Sc-Ir-Ga-Al compound ScIrGa₄Al (P4/mmm, tetragonal) by r2SCAN meta-GGA -> unsigned quadrupole coupling constant (QCC) of Ir 108 MHz, highest nuclear quadrupole resonance frequency of iridium 54.0 MHz
monoclinic O₂Zr, Ga-on-Zr substitution complexed with a Ga-on-Zr substitution by HSE06 hybrid DFT -> Eb (positive means attraction) for (Ga_Zr-Ga_Zr) (q = -2) from Ga_Zr (q = -1) + Ga_Zr (q = -1) 0.04 eV